According to GW (G0W0 from r2SCAN), SiO2 (space group P1) has a calculated largest Eg near the Fermi energy of 9.098 eV and a calculated E_gap (HOMO-LUMO) of 9.098 eV. In experiments on SiO2 (quartz, P3121), the band gap is 9.0 eV (approximate).

According to PBEsol, a (010)-oriented AgPtY surface (space group Cmcm) (4.8 Å film) has a γ_surf of 1.58 J m⁻².

At the r²SCAN level, a (001)-oriented Sn2Co4YGe4 surface (space group I-42m) (4.2 Å film) shows a mean NN distance of 2.464 Å, a film thickness (nucleus to nucleus) of 3.626 Å and a shortest interatomic contact of 2.375 Å.

According to PBEsol, the neutral nitrogen vacancy (site 4 of 6) in TiZrN2 (space group P4mm) (48-atom cell) has a DOS near EF (about ±0.4 eV) of 0.410 states/eV per atom.

At the PET-OMat-S (machine-learned potential) level, a neutral cobalt antisite on the aluminum site in Al2Co2RhIrMn2 (space group P-4m2) (32-atom cell, from the pure elements) shows a formation enthalpy of 2.37 eV.

According to r2SCAN+D3(BJ)-ATM, the neutral carbon vacancy (site 2 of 3) in Ti7ZrC4 (space group Pm) (36-atom cell, from the pure elements) has a formation enthalpy of 3.14 eV.

At the PBEsol level, an iron atom occupying a ruthenium lattice site in RuNaF6 (space group R-3) (1 in 4) (remark: doubtful) shows a substitutional energy of -0.18 eV.

At the r²SCAN level, the neutral iron vacancy (next to 4 Fe and 4 Mn) in AlFe2Mn (space group F-43m) (32-atom cell) shows an average outward breathing displacement of the defect's nearest neighbours of -0.167 Å and a largest displacement of a host atom of 0.201 Å.

At the HSEsol level, a (11-20)-oriented KHBr2 surface (space group P63/mmc) (12.8 Å film) shows a calculated Eg^dir of 5.518 eV.

At the PBEsol+D3(BJ) level, a 2D slab of Sn5CdO6 (space group Pm) (2 layers) shows a calculated Eg^dir of 0.709 eV.

At the r2SCAN+SOC level, a barium atom occupying a calcium lattice site (next to 1 Ca, 12 Pt and 3 Sr) in Pt8Ca3Sr (space group Cm) (1 in 9) (remark: doubtful: it includes the strain energy of another functional's geometry) shows a substitutional energy of 0.60 eV.

According to N12, AlTi3O (space group Cmcm) has a DOS near EF (about ±0.4 eV) of 0.676 states/eV per atom.